Computed values

* Nb$_{7}$Co$_{6}$ μ phase: r²SCAN+SOC magnetocrystalline anisotropy coefficient 0.27 MJ/m³, E$_{MCA}$ 0.053 meV per magnetic atom
* KTlGe2Cl6 (space group C2/c): r²SCAN+rVV10 average Bader volume of K 20.6 Å³, average Bader volume of Tl 33.8 Å³, average Bader volume of Ge 22.7 Å³, average Bader volume of Cl 31.1 Å³
* Rb2PaCl7 (space group C2/c): r²SCAN+rVV10 average Bader volume of Rb 28.1 Å³, average Bader volume of Pa 17.4 Å³, average Bader volume of Cl 30.3 Å³
* Ba2 Mn1 O6 Te1 (space group Fm$\bar{3}$m, No. 225): r²SCAN+U bandgap pressure coefficient α$_{P}$ -11.5 meV/GPa, calculated band gap volume deformation potential 1.48 eV, calculated rate of change of the minimum vertical gap with the natural logarithm of volume 1.48 eV, volume dependence of the magnetic moment, ∂ln m/∂ln V 0.08, bulk modulus of elasticity 128 GPa
* barium indium oxide (Ba$_{4}$In$_{6}$O$_{13}$) (space group Iba2, No. 45): r²SCAN incompressibility 114 GPa
* black ZnP$_{2}$: r²SCAN average Bader volume of Zn 15.0 Å³, average Bader volume of P 21.9 Å³
* intermetallic TiTaW$_{3}$ (space group Cm, No. 8): r²SCAN average Bader volume of Ti 10.1 Å³, average Bader volume of Ta 15.2 Å³, average Bader volume of W 18.8 Å³
* CaGe3Se4 (space group Pm): r²SCAN effective mass of electrons 0.50 mₑ
* La2GaAl3 (space group Fmmm): r²SCAN shear modulus G 51.5 GPa, modulus of elasticity 123 GPa, Poisson ratio 0.19, mass per unit volume 4.70 g/cm³, bulk modulus of elasticity 64.2 GPa, elastic anisotropy index Aᵁ 0.24
* intermetallic Ta$_{2}$V$_{3}$Al (space group R$\bar{3}$m, No. 166): r²SCAN (remark: metallic, and in good metals electrons carry most of the heat) B/G 2.49, longitudinal wave velocity 5.45 km s⁻¹, shear wave velocity 2.79 km s⁻¹, average speed of sound 3.12 km s⁻¹, Debye temperature θ$_{D}$ 377 K, glass limit of κ$_{lat}$ 1.0 W/m·K
* Rh3Zn2Si (space group Cmmm): r²SCAN real part of the relative permittivity at 633 nm 2.7, ε″(633 nm) 18
* Bi3TeS2 (space group P-3m1): r²SCAN+rVV10 plasma frequency ω$_{p}$ 0.34 eV, rms band velocity at the Fermi level 1.80 ×10⁵ m/s, resistivity–mean free path product (ρλ) 910 ×10⁻¹⁶ Ω m², lowest Drude plasma frequency 0.07 eV, plasma frequency along the direction where it is highest 0.41 eV, resistivity–mean free path product along the best axis 617 ×10⁻¹⁶ Ω m²